Calculated properties

Compound & Symmetry & Case & Method & Remark & Result \\
\hline
SiCl$_{4}$(a) → SiCl$_{3}$(a) + Cl(a) on Si-terminated t-WSi$_{2}$(112) predosed to a coverage of 7.2 N atoms/nm² & - & surface cell area 1.24 nm² & harmonic transition-state theory on RPBE//rev-vdW-DF2 & the surface itself rearranges; the barrier may be too high, as the path starts above the reactants' lowest state; the saddle has no imaginary mode on a rigid slab; the layer rearranges into a higher form than its reference, and a lower one may exist; the reactant is unbound in this method, so this means little & log10 of the forward rate constant in s⁻¹ (200 °C) -5.4; log10 of the forward rate constant in s⁻¹ (300 °C) -2.3; log10 of the forward rate constant in s⁻¹ (400 °C) -0.1 \\
monoclinic HfO$_{2}$(001) after fluorination, with 7.6 F atoms/nm² in bridge sites & - & N atom (bonded to 2 C and Hf) of intact adsorbed HfCp(NMe2)3, coverage = 0.95/nm2 & r²SCAN on r²SCAN+rVV10 geometries & one of several forms of this termination; the surface is metastable, as it has a lower form & Bader charge of N (ground state) -1.23 e; Bader charge of N (with the core hole, counting its charge) -1.17 e; adsorbate's gain of Bader electrons with the core hole (which overstates the charge transfer) 0.17 \\
ordered Hf$_{0.5}$Zr$_{0.5}$O$_{2}$ & Pc, no. 7 & Sc-Y pair (Sc$_{\mathrm{Hf}}$–Y$_{\mathrm{Zr}}$), polar orthorhombic phase, Hf and Zr in alternate (001) planes, charge -1, spin 1/2, about C1 symmetry, nucleus: Sc with 7 O at 2.11 to 2.33 Å, part of the defect, 2.12 Å from the atom with the most spin & DD-PBE0 on HSE06 geometries & not checked against measurements; this charge is never the stable one & quadrupole coupling eQVzz/h of ⁴⁵Sc -12.8 MHz \\
Zn-for-Si substitution near the interface of a-SiO$_{2}$ capping a-InGaZnO$_{4}$ (model 2) & - & 5.7 Å into the amorphous SiO2 from interface 2, at a site bonded to 4 O, Fermi level at the VBM of amorphous InGaZnO4, against hcp Zn and Si & HSE06 & one site in one model; a hybrid's energy for a metal is a doubtful reference; not checked against measurements & formation energy (charge -1) 10.57 eV; formation energy (charge -2) 12.58 eV \\
otherwise H-saturated 4H-SiC(0001) & - & reaction Si2H6(g) → SiH3* + SiH3* (dissociative adsorption) at two neighbouring top atoms (bare Si and bare Si), 0.98 nm² surface cell & r²SCAN+rVV10 & - & length of the new Si-Si bond in the product (shorter of two) 2.40 Å; length of the new Si-Si bond in the product (longer of two) 2.40 Å \\
amorphous In-Zn mixed oxide with a molar In-to-Zn ratio of 2:1 & - & In atom (bonded to 5 O; 3.37 Å from the defect) at an O vacancy holding one H (charge -1; as H on metal; the missing O was bonded to 3 In; nearest metals In at 1.7 Å, In at 1.9 Å, In at 2.2 Å, In at 3.3 Å and In at 3.7 Å) & r2SCAN & such values missed their lab check, which had only other elements; a learned potential made the glass; it may ionize in a larger cell; metals trap two of the electrons, and in HSE06 such forms are almost never as stable as charge +1; the sign means little, as η is near 1 & quadrupole coupling C_Q of ¹¹⁵In -214 MHz; field-gradient asymmetry η 0.92 \\
bare ($\bar{1}$11) surface of monoclinic ZrO$_{2}$ & - & C atom (in C2H6N; bonded to 3 H and N; C-N 1.43 Å) of the adsorbed product of the step Hf(NMe2)3* → Hf(NMe2)2* + NMe2* (earlier: Hf(NMe2)4 dissociates at its bond to NMe2), coverage = 0.75/nm2 & PBEsol ΔSCF on r²SCAN+rVV10 geometries & not checked against measurements; the product may have lower forms & core-level C 1s binding-energy shift (relative to C bonded to 3 H and N in gaseous Hf(NMe2)4, a mean over 8 such atoms) 0.14 eV \\
amorphous In-Ga oxide (In:Ga = 1:1) & - & O atom (bonded to 3 In and 1 Ga; 3.32 Å from the defect) at an O vacancy holding two H (charge +2; as one H on metal and a hydroxyl; the missing O was bonded to 2 In and 2 Ga; nearest metals Ga at 2.0 Å, In at 2.3 Å, Ga at 2.3 Å, In at 3.0 Å and In at 3.3 Å) & r2SCAN & not checked against measurements; a learned potential made the glass; without the cell's charged background, about 0.2 eV higher per unit of positive charge; with the core hole its sign may differ & initial-state O 1s binding-energy shift (relative to its element's mean in the defect-free film) 0.36 eV; initial-state O 1s binding-energy shift (relative to the same atom without the defect) 0.17 eV \\
the reaction HI* + F* → HF* + I* on Ir(111) precovered with 13.6 F per nm² & - & 1.03 nm² cell & harmonic transition-state theory on RPBE//rev-vdW-DF2 & an adsorbed state may be short-lived; the path may rise further; only an estimate, as no saddle converged; may be too fast, as any rise to the separated fragments isn't counted & log10 of the forward rate constant in s⁻¹ (200 °C, per site at unit coverages) 12.6; log10 of the forward rate constant in s⁻¹ (300 °C, per site at unit coverages) 12.6; log10 of the forward rate constant in s⁻¹ (400 °C, per site at unit coverages) 12.6 \\
buckled-dimer Si$_{0.5}$Ge$_{0.5}$(100)p(2×2) surface without adsorbates & - & Ru atom (bonded to H and 6 C, and to 2 Si and Ge of the surface) of intact adsorbed Ru(EtCp)2, coverage = 0.82/nm2 & r²SCAN ΔSCF on r²SCAN+rVV10 geometries & its lab check passed, but had no case like this; one random arrangement of the alloy; partly dissociated, with a bond stretched by over 18%; its calibration, in a metal, may not carry over; less sure for a transition metal in a compound & core-level Ru 3d5/2 binding energy (from the vacuum level of the adsorbate-free surface, calibrated to one measured line) 285.42 eV \\
GaP & - & Si-Si pair (Si$_{\mathrm{Ga}}$–Si$_{\mathrm{Ga}}$), charge +1, spin 1/2, about C2v symmetry, nucleus: Ga with 4 P at 2.35 to 2.39 Å, 3.78 Å from the atom with the most spin, mean of 4 alike & DD-PBE0 on HSE06 geometries & the isotropic part lacks core polarization & isotropic ⁶⁹Ga hyperfine coupling a 16.7 MHz; axial ⁶⁹Ga hyperfine coupling b (A∥ = a + 2b) -0.58 MHz \\
clean W(110) & - & ordered monolayer of the thiol C11H25NS (R-SH → RS* + ½ H2, R = 11-aminoundecyl), surface density 4.04 molecules per nm², 2 in each cell & rev-vdW-DF2 & - & number of gauche bonds in the tails 0 per cell; mean number of bonds to the surface 3.5 per molecule; mean bond length from the molecule's S to the surface's W 2.61 Å \\
Si(100)-(2×1), with one Cl on each dimer atom & - & etch step (*Si)2(*SiCl)CCl → the surface without it + CCl2(g) (CCl2 leaving, with its neighbour's Cl; C in place of the reacting Si atom), 1.18 nm² cell & HSE06-D3(BJ)//r²SCAN+rVV10 & r2SCAN+rVV10 missed its lab check on barriers; a spin crossing wasn't calculated; for the first to leave a perfect terrace; other bonds change too; the products lie above the transition state; the saddle covers only part of the step & overall barrier (largest rise from any state to a later one, desorption included) 7.45 eV \\
amorphous multicomponent oxide with In, Ga and Zn cations in a mole ratio of 5:1:6 & - & O atom (of a hydroxyl; neighbours In at 2.24 Å (which has 6 O), In at 2.25 Å (5 O), Zn at 2.27 Å (5 O); H at 0.970 Å; 0.97 Å from the defect) at interstitial H (charge +1; as a hydroxyl; nearest metals In at 2.6 Å, In at 2.6 Å, Zn at 2.7 Å, Zn at 2.7 Å and In at 3.0 Å) & LAK with a full core hole on r²SCAN geometries & such values missed their lab check; a learned potential made the glass & shift of the onset of the O K-edge absorption (relative to the same atom without the defect) 1.98 eV; shift of the centroid of the O K-edge absorption (relative to the same atom without the defect) 0.81 eV \\
amorphous Ga-Zn mixed oxide with a molar Ga-to-Zn ratio of 2:1 & - & Ga atom (bonded to 4 O at 1.82 to 1.88 Å), defect-free, melt-quenched sample 7 & r2SCAN & such values missed their lab check; a learned potential made the glass & quadrupole coupling C_Q of ⁷¹Ga 13.5 MHz; field-gradient asymmetry η 0.66 \\
F grain-boundary diffusion in fcc Rh along the Σ5 (310)[001] symmetric tilt boundary & - & - & r2SCAN & this method missed its lab check & energy of the substitutional F above the most stable state of F there 0.16 eV; energy of the pair of substitutional F and a vacancy on Rh sites above the most stable state of F there 1.03 eV; energy of the interstitial F above the most stable state of F there 0.00 eV \\
the aqueous oxidation of the Ge-Si bond of GeH(SiH3)2-SiH3 (a cluster model of SiGe) by peracetic acid with HF & - & 3 further explicit waters, etchant at 1 mol/L, its parts already together, one-step oxidation & LC-ωPBE-D3(BJ)/SMD//B3LYP-D4 & this method missed its lab check & Gibbs energy of the reactant complex relative to the separated reactants (25 °C) 23.8 kJ/mol; Gibbs energy of the transition state relative to the separated reactants (Ge-O forms, Si-O forms, Ge-Si breaks, O-O breaks and 4 H transfers, 25 °C) 132.6 kJ/mol; Gibbs energy of the product complex relative to the separated reactants (25 °C) -394.4 kJ/mol \\
pristine hexagonal La$_{2}$O$_{3}$(0001) & - & band of the torsion of CH3 bonded to N (mixed with the skeletal bend at N bonded to two C and two La; one mode per cell) at the reacting site after the step SiMe3(NMe2) → SiMe3* + NMe2*, cell area 1.2 nm² & rev-vdW-DF2 & such values missed their lab check in r2SCAN+rVV10; the product may have lower forms; less sure, as it couples to atoms that were held & harmonic wavenumber 292 cm-1 \\
clean Ag(111) & - & C atom (in CH3; bonded to 3 H, and to Ag of the surface) of the adsorbed product of the step AlMe3 → AlMe2* + Me*, coverage = 0.87/nm2 & RPBE ΔSCF on r²SCAN+rVV10 geometries & its lab check passed, but had no case like this; the product may have lower forms & core-level C 1s binding energy (from the Fermi level, calibrated to one measured line) 282.67 eV \\
InP & - & Be-O pair (Be$_{\mathrm{In}}$–O$_{\mathrm{P}}$), global-minimum configuration found for each charge state & r2SCAN & - & lowest principal value of the elastic dipole (positive if it expands the crystal) (charge +2, Fermi level at the valence band top) 3.9 eV; middle principal value of the elastic dipole (positive if it expands the crystal) (charge +2, Fermi level at the valence band top) 5.8 eV; highest principal value of the elastic dipole (positive if it expands the crystal) (charge +2, Fermi level at the valence band top) 10.1 eV \\
an O vacancy near the interface of amorphous ZrO2 on amorphous Al2O3 & - & 0.6 Å into the amorphous ZrO2 from interface 1, total charge 0, reaction: the O vacancy + H2 → 2 H on its cations & RPBE & one path at one site in one model; the H2 is bound to the site; an end point may not be fully relaxed; more than one step, with one saddle converged; not checked against measurements & reverse barrier 0.99 eV \\
wurtzite GaN & P63mc & In on Ga's site next to Li on Ga's site, charge -2, Cs symmetry, local vibrational mode: the highest of 9, mostly of atoms other than the defect's Li & HSE06 at r²SCAN's lattice & may lie within the host's longitudinal optical band & harmonic wavenumber 775 cm-1 \\
AlN & - & C-Zr pair (C$_{\mathrm{N}}$–Zr$_{\mathrm{Al}}$), charge 0, atom: Al with 3 N at 1.90 Å and 1 C at 1.92 Å, 1.9 Å from the defect & r2SCAN & - & Bader charge of Al (ground state) 2.37 e; change in the Bader charge of Al (from the perfect crystal) -0.03 e \\
amorphous In-Ga-Zn oxide (In:Ga:Zn = 1:3:2) & - & 14 O atoms (those within 4 Å of the defect) at an O vacancy (charge 0; the missing O was bonded to 2 Ga and 1 Zn; nearest metals Ga at 1.5 Å, Ga at 1.6 Å, Zn at 1.9 Å, Ga at 3.5 Å and Zn at 3.5 Å) & r2SCAN & not checked against measurements; a learned potential made the glass & mean initial-state O 1s binding-energy shift (relative to the same atoms without the defect) 0.00 eV \\